compound  symmetry  case  functional  remark  result
GaAlN2  R-3m  under 12 GPa  DD-RSH-CAM  -  theoretical smallest valence-to-conduction band gap at the same k-point 5.351 eV
BeZn3Te4  I-42m  -  DFT-PBEsol  -  lowest zone-center optical phonon frequency (negative if imaginary) 61.61 cm⁻¹; average lattice thermal conductivity at 300 K 16.71 W/m·K; in-plane (⊥ c) lattice thermal conductivity at 300 K 16.94 W/m·K; lattice thermal conductivity κL along c at 300 K 16.25 W/m·K; mean κ_lat of the monoisotopic crystal at T = 300 K 17.41 W/m·K
V6PtZn  Pm-3  -  DFT-PBEsol  -  average volume per atom 13.2 Å3/atom
Sc6CoNi3Zn2  I4mm  -  DFT-r2SCAN  -  ΔEf -0.42 eV per atom
LaCoPoO6  P312  +4.5% biaxial (0001) strain at constant perpendicular cell length  DFT-r2SCAN  -  average nearest-neighbor distance ⟨dNN⟩ 2.032 Å; shortest La–neighbor distance in the first coordination shell 2.530 Å; maximum first-shell La–neighbour separation r_max 2.530 Å
Ca2RhAgGa  Imm2  -  DFT-HSE06  -  bulk modulus B 58 GPa
Ge5S2Se3  I4/mmm  -  AM05  -  average volume per atom 20.6 Å3/atom
AgBaIrH6  F-43m  in the NaBaIrH6 lattice  DD-RSH-CAM  -  theoretical smallest valence-to-conduction band gap at the same k-point 5.718 eV
In4AlGaP2As4  Cm  +1.5% biaxial strain in the (001) plane  DFT-r2SCAN  without LO-TO splitting  highest phonon wavenumber at q = 0 (without LO–TO splitting) 345 cm⁻¹
GaAl2As2Sb  Pm  -  DFT-HSE06  -  unit-cell edge length a 7.153 Å; unit cell dimension b 4.128 Å; c lattice constant 10.10 Å; calculated density 4.401 g/cm3; average nearest-neighbor distance ⟨dNN⟩ 2.490 Å; ∠(a, c) of the conventional cell 90.12 °
Ti2PdRhZn2In2  P-4m2  -  r2SCAN+rVV10  -  average volume per atom 15.9 Å3/atom
α-silver gallate  R-3m  [0001] axis strained uniaxially by -3%  DFT-PBEsol  -  lowest zone-center optical phonon frequency (negative if imaginary) 82.74 cm⁻¹